Formula, System, Functional, Remark, Result
HfO2 in the antipolar Pbca phase with V substituting on 12.5% of cation sites and cation vacancies on 3.12% of cation sites compensating the charge, "relaxed lattice parameters and positions (zero stress), one Hf27V4O64 SQS, no configurational averaging", DFT (PBEsol), not checked against measurements, calculated electronic band gap (counting any defect levels) 1.66 eV
rutile TiO2, "biaxially strained (101) film, ε = +2%, space group P1", DFT (LDA), not checked against measurements; its symmetry isn't settled, calculated electronic band gap 1.87 eV
"rutile-phase TiO2 in which, per 12 formula units, Ta occupies 4 of the Ti sites and 1 Ti site is left empty", "min-energy config. found, stress = 0, SG Pm", DD-PBE0 on r2SCAN+rVV10 geometries, not checked against measurements; the rutile cell can't hold a distortion that may lower it, calculated electronic band gap 3.28 eV
wurtzite Al0.75Sc0.25N in which Zn replaces 4.17% of the cations and O replaces 4.17% of the anions, "σ = 0, Al34Sc12Zn2N46O2 SQS (one configuration), homogeneous P reversal, wurtzite → h-BN-like → inverted wurtzite", HSE06 on r2SCAN+rVV10 geometries, -, calculated electronic band gap (at the transition state) 3.12 eV
"vacancy-compensated Ga-doped Pca2₁ Hf0.5Zr0.5O2, Ga on 6.25% of cation sites and vacancies on 1.56% of O sites", "(001)-oriented film at -3% biaxial strain, single Hf15Zr15Ga2O63 special quasirandom structure", DFT (r2SCAN), not checked against measurements, calculated electronic band gap (counting any defect levels) 4.18 eV
"HfO2, polar orthorhombic phase (Pca21)", "(101) film, 0% biaxial strain, homogeneous switching via Pbcm with O crossing the cation planes", HSE06 on r2SCAN+rVV10 geometries, -, calculated electronic band gap (at the transition state) 5.88 eV
polar orthorhombic (Pca21) ZrO2 with Mn on 6.25% of the cation sites and compensating vacancies on 3.12% of the O sites, "stress-free, one quasi-random Zr30Mn2O62 cell, uniform polarization reversal through the tetragonal structure", HSE06 on r2SCAN+rVV10 geometries, -, calculated electronic band gap (at the transition state) 3.70 eV
"ZrO2:(La,Nb) in the polar Pca2₁ phase, on 3.12% and 3.12% of cation sites respectively", "fully relaxed, one Zr30LaNbO64 SQS, uniform switching through the tetragonal P4_2/nmc structure", HSE06 on r2SCAN+rVV10 geometries, -, calculated electronic band gap (at the transition state) 4.85 eV
180° domain wall on (100) in polar orthorhombic (Pca21) ZrO2, "tetragonal pattern retained, polar layers in registry, εa = +3% and εb = 0% normal to the polar axis", r2SCAN+rVV10, not checked against measurements, "calculated electronic band gap (of a single domain, on the supercell's k-mesh) 4.36 eV; calculated electronic band gap (with the walls, on the supercell's k-mesh) 4.40 eV; VBM shift relative to a single domain -0.01 eV; CBM relative to the single-domain CBM 0.03 eV"
"vacancy-compensated Y-doped Pca2₁ Hf0.5Zr0.5O2, Y on 6.25% of cation sites and vacancies on 1.56% of O sites", "coherent with the (111) plane of the polar phase at 0% biaxial strain, in its own most stable orientation, one SQS supercell (Hf15Zr15Y2O63)", HSE06 on r2SCAN+rVV10 geometries, not checked against measurements, calculated electronic band gap (counting any defect levels) 4.90 eV
wurtzite-type Al0.67Sc0.33N with boron substituted on 4.17% of the cation sites, "zero pressure, single Al30Sc16B2N48 SQS realization, lowest switching path found with all atoms free to move independently, 48 f.u.", HSE06 on r2SCAN+rVV10 geometries, -, calculated electronic band gap (at the transition state) 3.68 eV
rock salt GaN with B on 4.17% of the cation sites, "stress-free, one quasi-random Ga46B2N48 cell", r2SCAN+rVV10, the same calculation in HSE06 missed its lab check, calculated electronic band gap (counting any defect levels) 1.52 eV